## N on O's site in amorphous In-Ga oxide (In:Ga = 2:1), at an O site originally bonded to Ga at 1.87 Å, Ga at 1.89 Å, In at 2.41 Å, In at 2.47 Å
r²SCAN results
remark: a learned potential made the glass; not checked against measurements, and a related check on crystals missed; one site in one model
reaction energy of filling the O vacancy (negative if favourable) (from ½N2, charge 0 when empty and -1 when filled, Fermi level at the conduction band minimum): -0.64 eV
reaction energy of filling the O vacancy (negative if favourable) (from ½N2, charge +2 when empty and -1 when filled, Fermi level at the conduction band minimum): 0.25 eV

## Al(CH3)F2* → Al(CH3)F* + F* on Al/Ir-terminated IrAl(110)
r2SCAN+rVV10//rev-vdW-DF2 results
remark: the same calculation in rev-vdW-DF2 missed its lab check
activation barrier from the adsorbed reactant: 0.80 eV
energy of the transition state relative to the gas-phase reactant: -1.51 eV

## the gas-phase ligand exchange TaF5 + AlI3 → TaF4I + AlFI2
collision-limit rate theory on ωB97M-V//ωB97X-D3(BJ) results
remark: not checked against measurements; no saddle was found, and the real rate may be far lower
log10 of an upper bound on the rate constant in cm³ molecule⁻¹ s⁻¹ (100 °C, high-pressure limit): -11.1
log10 of an upper bound on the rate constant in cm³ molecule⁻¹ s⁻¹ (200 °C, high-pressure limit): -10.6
log10 of an upper bound on the rate constant in cm³ molecule⁻¹ s⁻¹ (300 °C, high-pressure limit): -10.3
log10 of an upper bound on the rate constant in cm³ molecule⁻¹ s⁻¹ (400 °C, high-pressure limit): -10.1

## m-Hf0.5Zr0.5O2 (001) slab in vacuum (P21/c, 6 cation layers), alternating Hf and Zr planes, -1.5% biaxial strain, clean surfaces
one-shot HSE06 on r2SCAN+rVV10 orbitals and geometries results
remark: not checked against measurements; the k-mesh can miss a band edge
ionisation energy (face with the higher vacuum level): 8.25 eV
ionisation energy (face with the lower vacuum level): 8.13 eV
electron affinity (face with the higher vacuum level): 3.12 eV
electron affinity (face with the lower vacuum level): 3.00 eV
theoretical band gap (counting any surface states): 5.13 eV

## SiCl4 adsorbed on Co/Si-terminated CoSi(100)
r2SCAN+rVV10//rev-vdW-DF2 results
remark: the same calculation in rev-vdW-DF2 missed its lab check; the slab's lower magnetic state isn't used
adsorption energy (negative if bound): -0.74 eV
formation energy (against HCl(g), SiH4(g) and H2(g)): -4.06 eV

## amorphous oxide of In and Ga in the atomic ratio 1:5, O atom (neighbours Ga at 1.87 Å (which has 4 O), Ga at 1.93 Å (4 O), Ga at 2.01 Å (4 O); 1.69 Å from the defect) at an O vacancy (charge +2; the missing O was bonded to 3 Ga; nearest metals Ga at 1.7 Å, Ga at 2.1 Å, Ga at 2.2 Å, Ga at 2.4 Å and Ga at 3.2 Å)
LAK on r2SCAN geometries results
remark: such values missed their lab check; a learned potential made the glass
quadrupole coupling C_Q of ¹⁷O: 5.60 MHz
field-gradient asymmetry η: 0.23

## free pair of neutral yttrium and barium atoms, most stable electronic state found, E = 0 for the dissociated atoms
scalar-relativistic LDA results
remark: not checked against measurements
interaction energy (1.4 Å apart): 60.88 eV
interaction energy (1.5 Å apart): 41.91 eV
interaction energy (1.6 Å apart): 28.81 eV
interaction energy (1.8 Å apart): 13.11 eV
interaction energy (2 Å apart): 5.504 eV
interaction energy (2.2 Å apart): 1.828 eV

## wurtzite GaN doped with 8.33% Sc on the cation sites, (0001) film, +1% biaxial strain, Ga44Sc4N48 SQS cell, homogeneous polarization switching via the h-BN-like structure
PBEsol results
spontaneous polarization (half the charge switched along c): 126.1 μC/cm²

## bare TiN(100) versus amorphous Si3N4 with 4.3 NH2 and 4.3 NH per nm², initial uptake of tricarbonyl(2,3-dimethylbutadiene)ruthenium after the inhibitor butanethiol (100 Pa; a full layer wherever it stays), precursor at 10 Pa
transition-state theory on optB88-vdW//r2SCAN+rVV10 (no better than guessing on published processes) results
remark: r2SCAN+rVV10 missed its lab check on sticking probabilities; first steps on ideal surfaces, not a film's selectivity; one patch of a glass that a learned potential made; the slab has a lower form; this approach missed its lab check on selectivity; uptake on TiN(100) may be too low
log10 of the uptake rate on TiN(100) over that on Si3N4 (150 °C): -48.9
log10 of the uptake rate on TiN(100) over that on Si3N4 (250 °C): -40.1
log10 of the uptake rate on TiN(100) over that on Si3N4 (350 °C): -34.2

## gas-phase reaction Te(OH)2 → Te(OH) + OH
a collision-limit estimate on ωB97M-V//PBE0-D3(BJ) results
remark: not checked against measurements
log10 of an upper bound on the high-pressure rate constant in s⁻¹ (200 °C): -13.3
log10 of an upper bound on the high-pressure rate constant in s⁻¹ (300 °C): -7.9
log10 of an upper bound on the high-pressure rate constant in s⁻¹ (400 °C): -4.1

## gas-phase reaction InMeF2 → InMeF + F
a collision-limit estimate on r2SCAN-D4//PBE0-D3(BJ) results
remark: not checked against measurements
log10 of an upper bound on the high-pressure rate constant in s⁻¹ (200 °C): -32.7
log10 of an upper bound on the high-pressure rate constant in s⁻¹ (300 °C): -23.9
log10 of an upper bound on the high-pressure rate constant in s⁻¹ (400 °C): -17.7

## gaseous SiF4(thf), name: tetrafluoro(tetrahydrofuran)silicon
binary-encounter-Bethe (BEB) theory on Hartree-Fock orbitals with an ωB97M-V threshold results
remark: not checked against measurements
total electron-impact ionization cross section at 100 eV: 16.0 Å²
total electron-impact ionization cross section at 200 eV: 14.0 Å²
total electron-impact ionization cross section at 500 eV: 8.86 Å²
total electron-impact ionization cross section at 1000 eV: 5.54 Å²

## amorphous InGaZnO4 with a low mass density of 5.53 g cm⁻³, H atom (neighbours Ga at 1.55 Å (which has 3 O); nearest O at 2.60 and 2.66 Å) at an O vacancy holding one H (charge -1; as H on metal; the missing O was bonded to 1 Ga and 2 Zn; nearest metals Ga at 1.6 Å, Zn at 2.4 Å, Zn at 2.8 Å, Zn at 3.3 Å and Ga at 3.3 Å)
r²SCAN results
remark: such values missed their lab check, which had only other elements; a learned potential made the glass; metals trap two of the electrons, and in HSE06 such forms are almost never as stable as charge +1
quadrupole coupling C_Q of ²H: 0.077 MHz
field-gradient asymmetry η: 0.08

## P-4m2 Si3Ge doped with 1.5×10²¹ cm⁻³ Al (12.5% of the Ge sites), ordered-alloy model without spin-orbit coupling, periodic arrangement of neutral dopant atoms, undoped bulk r2SCAN cell dimensions
LAK on r2SCAN geometries results
remark: not checked against measurements
band velocity relative to the undoped band's (corrected for the array's band folding, at the Fermi surface): 0.97
spectral weight kept by the unfolded band (at the Fermi surface): 81 %
share of the band on Al (at the Fermi surface): 6.2 %
share of the band on the replaced atom before doping (at the Fermi surface): 4.2 %

## SiO2 on the Si3N4 substrate in model 2, Si dangling bond (backed by three N) (charge +1; 6.4 Å into the amorphous Si3N4 from the interface; nearest its centre are Si at 0.0 Å, N at 1.6 Å and N at 1.7 Å) in a stack
PBEsol on HSE06 geometries results
remark: atoms' shifts narrowly missed their lab check; one small model of the interface
initial-state N 1s binding-energy shift caused by the defect (one atom 3.5 Å from the defect's centre): 0.53 eV
initial-state Si 2p binding-energy shift caused by the defect (one atom 3.6 Å from the defect's centre): 0.94 eV
initial-state Si 2p binding-energy shift caused by the defect (one atom 3.7 Å from the defect's centre): 0.52 eV
initial-state N 1s binding-energy shift caused by the defect (one atom 3.7 Å from the defect's centre): 0.58 eV

## amorphous In-Ga-Zn oxide (In:Ga:Zn = 2:1:3), O atom (bonded to 2 In and 2 Zn; 3.35 Å from the defect) at interstitial H (charge -1; as H on metal; nearest metals Ga at 1.6 Å, Ga at 2.0 Å, Zn at 2.6 Å, Zn at 3.1 Å and In at 3.3 Å)
r²SCAN results
remark: not checked against measurements; a learned potential made the glass; usually not the lowest form at this charge; without the cell's charged background, about 0.2 eV higher per unit of positive charge; with the core hole its sign may differ
initial-state O 1s binding-energy shift (relative to its element's mean in the defect-free film): -0.06 eV
initial-state O 1s binding-energy shift (relative to the same atom without the defect): 0.16 eV

## bare Mo(110) versus hydroxylated monoclinic ZrO2(-111), with 4.5 bridging OH per nm², initial uptake of MoO2Cl2 after the inhibitor 3-hexyne (100 Pa; a full layer wherever it stays), 10 Pa precursor partial pressure
transition-state theory on optB88-vdW//r2SCAN+rVV10 (no better than guessing on published processes) results
remark: r2SCAN+rVV10 missed its lab check on sticking probabilities; first steps on ideal surfaces, not a film's selectivity; this approach missed its lab check on selectivity; uptake on Mo(110) is rough; uptake on ZrO2 is rough
log10 of the uptake rate on Mo(110) over that on ZrO2 (250 °C): -5.3
log10 of the uptake rate on Mo(110) over that on ZrO2 (400 °C): -5.2
log10 of the uptake rate on Mo(110) over that on ZrO2 (550 °C): -5.2

## α-Al2O3 (R-3c), P on O's site, net spin 1 μB at charge +4 and 0 μB at charge +3
DD-r2SCAN results
remark: it has rearranged away from the named sites; an unsure charge correction; such values missed their lab check
vertical emission energy if radiative (electron capture at charge +4): 4.14 eV
vertical photoionization energy (electron release from charge +3): 7.81 eV
vertical emission energy if radiative (hole capture at charge +3): 2.34 eV
vertical photoionization energy (hole release from charge +4): 6.01 eV

## bixbyite In2O3 (Ia-3, cubic), Be replacing In, 6-fold O-coordinated In site, mean distance 2.19 Å, total magnetic moment 2 μB for q = +1 and 1 μB for q = 0
DD-r2SCAN results
remark: the same atoms are lower as another defect
transition level above valence band (+1/0): 1.44 eV
transition level below conduction band (+1/0): 2.08 eV

## HCl-exposed hydroxylated m-HfO2(001) (starting surface 7.6 bridging OH/nm², HCl uptake 7.6 per nm²), removal of one surface atom as H2O(g), surface unit cell of 1.05 nm²
HSE06//r2SCAN+rVV10 results
remark: not checked against measurements; an upper bound
removal energy (at the easiest site found, with any ligands taken from the surface): 1.36 eV

## BH* → B* + H* on Ru(0001)
rev-vdW-DF2 results
remark: not checked against measurements
reaction energy (each species adsorbed separately): -0.09 eV

## free pair of neutral gallium and tellurium atoms, positive sign corresponds to δ+ on Te, lowest electronic state obtained
scalar-relativistic r2SCAN results
dipole moment (0.8 Å apart): -0.05 D
dipole moment (0.9 Å apart): 0.36 D
dipole moment (1 Å apart): 0.85 D
dipole moment (1.1 Å apart): 0.96 D
dipole moment (1.2 Å apart): 0.84 D
dipole moment (1.3 Å apart): 0.63 D

## the aqueous equilibrium [Ga(H2O)6]³⁺ + C4H5NO4²⁻ ⇌ [Ga(C4H5NO4)(H2O)3]⁺ + 3 H2O, ligand, in any protonation state: L-aspartate
LC-ωPBE-D3(BJ)/SMD//B3LYP-D4 with no outer waters results
remark: the same calculation in ωB97M-V/SMD missed its lab check; the method's mean absolute error on like measurements is 8.8 log units
log10 of the binding constant at 25 °C: 35.8

## gaseous Pd(thd)2, thd: 2,2,6,6-tetramethyl-3,5-heptanedionato
PBE0-D3(BJ) results
Pd-O distance (centre to ligand): 1.972 Å
intrinsic atomic orbital charge on the central Pd: 0.88 e
Bader charge on the central Pd: 1.00 e

## CH3CHNCH3 adspecies on the Al termination of CuAl2(001) (theta phase)
r2SCAN+rVV10//rev-vdW-DF2 results
remark: the same calculation in rev-vdW-DF2 missed its lab check on binding energies
harmonic free energy of adsorption at 10 Pa (200 °C): -1.01 eV
harmonic free energy of adsorption at 10 Pa (300 °C): -0.72 eV
harmonic free energy of adsorption at 10 Pa (400 °C): -0.43 eV

## AlN(10-10) with coadsorbed NH2 and H, one on each first-layer Al and N atom, respectively, Si atom (in ClH2Si; bonded to 2 H and Cl, and to 2 N of the surface) of the adsorbed product of the step N-H* + SiH2Cl2 → N-SiH2Cl* + HCl, areal coverage of 1.08 per square nanometer
r2SCAN+rVV10 results
remark: the product may have lower forms
shortest bond length Si-H: 1.48 Å
longest bond length Si-H: 1.49 Å
bond length Si-Cl: 2.42 Å
shortest bond length Si-N (to the surface): 1.70 Å
longest bond length Si-N (to the surface): 2.00 Å
height above the adsorbate-free surface's top heavy atom: 0.9 Å

## an adlayer of C2H5 on W(110), 1.14 nm² cell
RPBE//rev-vdW-DF2 results
remark: a forced packing, past saturation
mean formation energy per adsorbate (9.7 per nm², against CH4(g) and H2(g)): 2.76 eV
mean formation energy per adsorbate (10.5 per nm², against CH4(g) and H2(g)): 3.07 eV

## capture of a free electron by vapor-phase W(CO)3(PH3) with dissociation to W(CO)3⁻ + PH3
B2GP-PLYP-D3(BJ)//ωB97X-D3(BJ) results
remark: not checked against measurements
thermochemical threshold energy at 0 K: -0.12 eV

## splitting of the Ge–H bond in GeH(GeH3)2–H (a cluster mimicking Ge) on reaction with HF under aqueous conditions, explicit solvation by 2 extra waters, 1 molar etchant, direct channel, not via an adduct
PBE0-D3(BJ)/SMD//B3LYP-D4 results
remark: this method missed its lab check; the change with temperature is unreliable; ωB97M-V's barriers for Ge and SiGe are far above those from measured etch rates
log10 of the Eyring rate per bond in s⁻¹ (80 °C, 1 mol/L of etchant): -10.3

## amorphous hydrogenated silicon carbonitride (a-SiCN:H) containing 39 at.% hydrogen (Si36N22C28H54 model), reaction Si-H + HCl → Si-Cl + H2 of one molecule with one Si-H bond, search over bonds of this kind, lowest result
rev-vdW-DF2 on r2SCAN+rVV10 geometries results
remark: barely checked against measurements; the glass is a bond-switching model; probably about 0.2 eV too low, to judge by coupled cluster on molecules
transition-state energy (relative to the free gas and the empty glass): 0.51 eV

## OH-terminated amorphous SiO2 (4.1 OH nm⁻²), band of the Hf-Cl stretch of Cl bonded to Hf (mixed with the torsion of OH bonded to Si; one mode per cell) at the reacting site after the step O-H* + HfCl4 → O-HfCl3* + HCl, 1.5 nm² supercell
rev-vdW-DF2 results
remark: such values missed their lab check in r2SCAN+rVV10; one small patch, and a learned potential made the glass; the product may have lower forms
harmonic wavenumber: 383 cm-1

## free pair of neutral argon and tin atoms, most stable electronic state found, E = 0 for the dissociated atoms
scalar-relativistic ωB97M-V results
remark: not checked against measurements
interaction energy (1.2 Å apart): 72.12 eV
interaction energy (1.3 Å apart): 50.00 eV
interaction energy (1.4 Å apart): 34.53 eV
interaction energy (1.5 Å apart): 23.76 eV
interaction energy (1.6 Å apart): 16.33 eV
interaction energy (1.8 Å apart): 7.718 eV